ωB97X-D3(BJ) predicts that an intermediate minimum on the potential energy surface for the gas-phase ligand exchange ScBr3 + BCl3 → ScBr2Cl + BBrCl2 (singlet, with both the old and the new bonds) has a r(B–Br) for the bond made in the reaction of 2.12 Å and a B-Br Mayer bond order (bond formed by the reaction) of 0.85.